DFT results

* Cs₄PbMg₃F₁₂ [R3̄m]: DFT (r2SCAN) nearest-neighbour bond length d(Mg–F) 1.95 angstrom, nearest-neighbour bond length d(Pb–F) 2.44 angstrom, nearest-neighbour bond length d(Cs–F) 3.11 angstrom